First-principles data

Calculations on the trigonal BaBiHMg(11-20) surface [P3m1, #156] (t_film = 9.6 Å) with MS-PBEl yield an electron affinity of 2.44 eV.
Calculations on the orthorhombic BiMnO4(010) surface [Cmmm, #65] (t_film = 10.1 Å) with PBEsol+DMFT yield a largest lasting moment of a d shell in the paramagnet of 3.067 μB and a largest instantaneous moment of a d shell of 3.243 μB.
With r2SCAN+D4, we obtain for a 2D slab of monoclinic SbSe2 [C2/m, #12] (4L) an ionization energy of 4.95 eV.
With PET-OMat-S (machine-learned potential), we obtain for orthorhombic tungsten digermanide [Pnma, #62] a volume of 16.2 Å³/atom.
Calculations on the orthorhombic Ag2RaSe4Sn(001) surface [I222, #23] (t_film = 8.5 Å) with r²SCAN yield an ionization energy of 5.27 eV.
Calculations on triclinic MgSnTaZn [P-1, #2] with GGA-PBEsol yield an elastic Debye temperature of 295.2 K.
With PET-OMat-S (machine-learned potential), we obtain for Au5Ag6Zn [Immm] a shear modulus (Hill average) of 21.02 GPa, a Young's modulus (Hill average) of 59.09 GPa, a Poisson's ratio (Hill average) of 0.406, a longitudinal speed of sound in a polycrystal of 3.146 km/s, a transverse speed of sound in a polycrystal of 1.254 km/s and an elastic Debye temperature of 162.7 K.
Calculations on the (101) surface of Sc5Ru4Pt [P4/mmm] (12.5 Å film) with HSE yield a work function of 3.40 eV.
With GGA-PBEsol, we obtain for a thin (110)-oriented layer of cadmium(II) oxide (≈11 Å thick, Cd → Hg substitution at the outermost Cd sites) a density of states within about 0.2 eV of the Fermi level of 0.161 states/eV per atom.
Calculations on Se(O) (next to 1 W) in hexagonal tungstic oxide [P63cm, #185] (1-in-18 replacement) with TPSS yield a calculated gap between filled and empty levels of 0.841 eV.
Calculations on Fe(In) in pyrochlore-type indium disilicate (1-in-8 replacement) with HSE (remark: doubtful: it includes the strain energy of another functional's geometry) yield a substitution energy of 0.09 eV.
With rMS-RPBEl, we obtain for Pd(Au) in cubic AgAuCa2 [Fm-3m, #225] (1-in-8 replacement) (remark: doubtful: it includes the strain energy of another functional's geometry) a substitution energy of 0.37 eV.
Calculations on the trigonal Br6CdCsSc(11-20) surface [P312, #149] (t_film = 10.5 Å) with HSE yield an electron affinity of 3.42 eV.
With DFT-LDA, we obtain for Cu(Ag) in rhombohedral AgMg4Pt2 [R-3m, #166] (1-in-4 replacement) a density of states within about 0.4 eV of the Fermi level of 0.341 states/eV per atom.
With HSE, we obtain for triclinic In3Lu3Se4Te2 [P1, #1] a calculated band gap of 1.29 eV.
With r²SCAN, we obtain for the (100) surface of La2OSe2 [Cmc21] (4.2 Å film) a surface energy of 0.60 J/m2.
With optB88-vdW, we obtain for In substituting for Ge in Hf3Ge2 [P4/mbm] (1 in 12) a density of states within about 0.4 eV of the Fermi level of 0.696 states/eV per atom.
With GGA-PBEsol, we obtain for Bi(V) in orthorhombic As2Rb2V [Ibam, #72] (1-in-6 replacement) (remark: doubtful: it relaxed to a cell whose proportions differ from the given one's by over 8%) a net spin moment of the cell of 4 μB and a largest spin moment on one atom of 1.127 μB.
Calculations on the (010) surface of CoPt5 [Cmmm] (5.8 Å film) with GGA-PBEsol yield a work function of 5.59 eV.
With SCAN, we obtain for the rhombohedral Al3InN4(11-20) surface [R3m, #160] (t_film = 8.0 Å) a calculated smallest direct gap of 1.581 eV.
With GGA-PBEsol, we obtain for the tetragonal AuGa2La3(110) surface [P4/mmm, #123] (t_film = 10.6 Å) a work function of 2.94 eV.
Calculations on Y3Sc2InN6 [C2/m] with r²SCAN yield a calculated band gap of 1.08 eV.
Calculations on the tetragonal AuPt2(110) surface [I4/mmm, #139] (t_film = 4.0 Å) with r2SCAN+SOC yield a work function of 5.63 eV.
Calculations on rhombohedral MgPd2Sr [R-3m, #166] with BEEF-vdW yield a density of states within about 0.2 eV of the Fermi level of 0.407 states/eV per atom and a mean Fermi velocity of 6.127 10⁵ m/s.
With r2SCAN+D3(BJ), we obtain for Sc(Zr) in orthorhombic zirconium pentatelluride [Cmcm, #63] (1-in-6 replacement) (remark: doubtful) a substitution energy of 0.05 eV.
With r2SCAN+rVV10, we obtain for Cl(O) (3-fold site) in rhombohedral AsNaNiO4 [R-3, #148] (1-in-24 replacement) a net spin moment of the cell of 11 μB and a largest spin moment on one atom of 1.693 μB.
Calculations on Mg substituting for Ir in Cr3Ir [Pm-3n] (25% Mg) with r2SCAN-L yield a density of states within about 0.4 eV of the Fermi level of 1.218 states/eV per atom.
With r²SCAN, we obtain for the monoclinic scandium oxyfluoride(010) surface [P21/c, #14] (t_film = 10.2 Å) an electron affinity of 0.81 eV.
With r²SCAN, we obtain for Re(Ni) in wolframite-type nickel molybdate (1-in-4 replacement) (remark: not the ground state) a lattice constant a of 4.578 Å, a lattice constant b of 5.655 Å, a lattice constant c of 4.942 Å, a mean distance from the doped site to its 6 nearest neighbours of 1.993 Å and a change in volume per atom of 1.661 %.
With r²SCAN, we obtain for the monoclinic F4NaV(001) surface [P21/c, #14] (t_film = 7.3 Å) an ionization energy of 4.75 eV.
With rVV10, we obtain for LiCN4H2O [P-1] a volume of 10.1 Å³/atom.
Calculations on a 2D slab of monoclinic ClRhTe [C2/m, #12] (3L) with TASK yield an electron affinity of 4.03 eV.